{"formula": "Na2TiO3", "case": "(001) film, about 8 Å thick, with Ag for the outermost Na", "xc": "optB86b-vdW", "electron affinity χ [eV]": 3.8}
{"formula": "SnCu₂SSe₂ (110)", "sg": "Cmc2₁", "case": "5.9 Å film", "xc": "r2SCAN", "electron affinity χ [eV]": 4.6}
{"formula": "YInO3", "sg": "Pnma", "case": "(100) surface, 5.8 Å film", "xc": "r2SCAN+rVV10", "electron affinity χ [eV]": 3.6}
{"formula": "Sr2ZnPAs", "sg": "Cmc21", "case": "(100) surface, 8.4 Å film", "xc": "HISS", "electron affinity χ [eV]": 2.2}